DFT results

| compound | symmetry | system | functional | work function [eV] |
|---|---|---|---|---|
| cubic LiMgPdSn | F-43m | (110) surface plane, slab thickness = 6.8 Å | LDA | 4.1 |